Calculated properties

gaseous Bi(NH2)2 (name: diamidobismuth) was studied in ωB97M-V//ωB97X-D3(BJ), where its contribution of bismuth 6p atomic orbitals to the molecular orbital holding the excess electron in the relaxed anion equals 97 % and its RMS radius of the excess-electron orbital in the relaxed anion equals 2.0 Å.